crystal & symmetry & functional & result \\
\hline
orthorhombic BaMg2Zn3 & Cmcm & DFT-r2SCAN & spectral reflectance R(λ) at 450 nm 68 %; spectral reflectance R(λ) at 550 nm 68 %; spectral reflectance R(λ) at 633 nm 66 %; spectral reflectance R(λ) at 650 nm 66 % \\
tetragonal Br4K2Se & I4/mmm & r2SCAN + SOC & energy separation of the spin-split valence bands 0.00 meV; coefficient α of the SOC-induced valence-band spin splitting 0.00 eV Å; conduction-band spin splitting 0.00 meV; conduction-band spin-splitting constant α 0.00 eV Å \\